r²SCAN+rVV10 gives a free-standing (100) film of 6 cation layers cut from monoclinic (P21/c) ZrO2 (with 2 × (O replaced by 2 F) on each face per 28 Å² cell) (remark: not checked against measurements) a mean interplanar spacing of cation planes 1 and 2 over both film surfaces, indexed from each surface inwards of 2.529 Å, a mean interplanar spacing of cation planes 2 and 3 over both film surfaces, indexed from each surface inwards of 2.765 Å and a mean interplanar spacing of cation planes 3 and 4 over both film surfaces, indexed from each surface inwards of 2.321 Å.
r²SCAN+rVV10 gives an unsupported 5-cation-layer Hf0.5Zr0.5O2 (111) slab cleaved from the monoclinic P21/c phase (hafnium and zirconium in alternating planes, 1 × (replacement of 3 O with 2 N) on each side per 49 Å² surface cell) (remark: not checked against measurements) a cation layer 1–2 spacing (numbering from the higher-E_vac side) of 2.797 Å, a cation layer 2–3 spacing (numbering from the higher-E_vac side) of 2.825 Å, a cation layer 3–4 spacing (numbering from the higher-E_vac side) of 2.830 Å and a cation layer 4–5 spacing (numbering from the higher-E_vac side) of 2.753 Å.
r²SCAN+rVV10 gives a free-standing (011) film of 5 cation layers cut from polar orthorhombic (Pmn21) HfO2 (indexed on a 3.4 × 5.1 × 3.8 Å cell, with 4 H2O taken up on each face per 43 Å² cell, faces named by its polarization as cut) (remark: not checked against measurements; the film left that phase as it relaxed, and what it became depends on the search) a distance between cation planes 1 and 2, counting from the positively polarised side of 3.144 Å, a distance between cation planes 2 and 3, counting from the positively polarised side of 3.154 Å, a distance between cation planes 3 and 4, counting from the positively polarised side of 3.150 Å and a distance between cation planes 4 and 5, counting from the positively polarised side of 3.141 Å.
r²SCAN+rVV10 gives a free-standing (001) film of 10 cation layers cut from rutile (P42/mnm) TiO2 (2×2 cell, with 2 × (O replaced by 2 F) on each face per 84 Å² cell) (remark: not checked against measurements) a mean interplanar spacing of cation planes 1 and 2 over both film surfaces, indexed from each surface inwards of 1.044 Å, a mean interplanar spacing of cation planes 2 and 3 over both film surfaces, indexed from each surface inwards of 1.859 Å, a mean interplanar spacing of cation planes 3 and 4 over both film surfaces, indexed from each surface inwards of 1.181 Å, a mean interplanar spacing of cation planes 4 and 5 over both film surfaces, indexed from each surface inwards of 1.762 Å and a mean interplanar spacing of cation planes 5 and 6 over both film surfaces, indexed from each surface inwards of 1.215 Å.
r²SCAN+rVV10 gives a free-standing (01-12) film of 8 cation layers cut from α (corundum, R-3c) Al2O3 (indexed on a 4.8 × 4.8 × 13.0 Å cell, with 1 × (O replaced by 2 F) on each face per 24 Å² cell) (remark: not checked against measurements) a mean interplanar spacing of cation planes 1 and 2 over both film surfaces, indexed from each surface inwards of 1.468 Å, a mean interplanar spacing of cation planes 2 and 3 over both film surfaces, indexed from each surface inwards of 2.067 Å, a mean interplanar spacing of cation planes 3 and 4 over both film surfaces, indexed from each surface inwards of 1.415 Å and a mean interplanar spacing of cation planes 4 and 5 over both film surfaces, indexed from each surface inwards of 2.056 Å.
r²SCAN+rVV10 gives a free-standing (100) film of 7 cation layers cut from body-centred tetragonal (P42/mnm) GaN (5.5 x 5.5 x 3.2 Å reference cell for hkl, uncovered surfaces) (remark: not checked against measurements) a mean interplanar spacing of cation planes 1 and 2 over both film surfaces, indexed from each surface inwards of 2.617 Å, a mean interplanar spacing of cation planes 2 and 3 over both film surfaces, indexed from each surface inwards of 2.707 Å and a mean interplanar spacing of cation planes 3 and 4 over both film surfaces, indexed from each surface inwards of 2.724 Å.